Au7 Na1 O4 (#12)
functional: r2SCAN
conduction-band effective mass: 1.43 m0